DFT results

PBEsol run on Y6ScGaN8 (P2/m) finished: strong-absorption edge at α = 10 × 10⁴ cm⁻¹ = 1.271 eV, reflectance R at λ = 589 nm = 30.11 %, n(589 nm) = 3.123, optical extinction coefficient at a wavelength of 589 nm = 0.934, n(193 nm) = 2.492, optical extinction coefficient at a wavelength of 193 nm = 1.546
SevenNet-0 (machine-learned potential) run on ZnAuSb (P6₃mc) (remark: doubtful: it relaxed to a cell whose proportions differ from the given one's by over 8%) finished: V/N = 22 Å3/atom
HSE06 run on ZrMn₆GaPb₅ (P6̄m2) (remark: not the ground state; doubtful) finished: formation energy per atom = 0.1 eV/atom
PBEsol run on Cs₆BiSbSe₆ (R3m) finished: softest optical mode frequency at q = 0 (negative if unstable) = 19.24 1/cm, strong-absorption edge at α = 10 × 10⁴ cm⁻¹ = 2.414 eV, reflectance R at λ = 589 nm = 23.73 %, n(589 nm) = 2.894, optical extinction coefficient at a wavelength of 589 nm = 0.122, n(193 nm) = 1.489
HSEsol run on OsIn₃ (P4₂/mnm) finished: calculated E_g (direct) = 1.208 eV, hole effective mass (harmonic mean over directions) = 0.562 m_0
HSE06 run on AcLaTl2Te3Se (C2/m), +0.5% biaxial strain in the (001) plane finished: V/N = 38 Å3/atom
PBEsol run on Hf₂FeN (P6₃/mmc) finished: single-crystal elastic constant C13 = 104.7 GPa, single-crystal elastic constant C33 = 358.1 GPa, single-crystal elastic constant C44 = 81.43 GPa, largest local magnetic moment (spin contribution) = 1.050 μ_B, VRH Poisson's ratio = 0.274, isotropic aggregate V_P = 5.019 km/s
PBEsol run on Ga5Al3Sb8 (Amm2) finished: calculated E_g (direct) = 0.474 eV
PBEsol run on Fe4Co2PdNi (P4mm), at 6 GPa finished: density of states within about 0.2 eV of the Fermi energy = 0.938 states/eV per atom, spin polarization P close to the Fermi level = -66.97 %, largest local magnetic moment (spin contribution) = 2.779 μ_B
MEAM (force field) run on Ni₅Cu (P6̄m2), (0001) plane strained biaxially by -1.5% finished: V/N = 11 Å3/atom
PBEsol+SOC run on Ti2Fe3Al (P4/mmm) finished: density of states within about 0.2 eV of the Fermi energy = 0.949 states/eV per atom
r2SCAN run on ZrNbNi12Sb2 (I4/mmm) finished: formation energy per atom = -0.2 eV/atom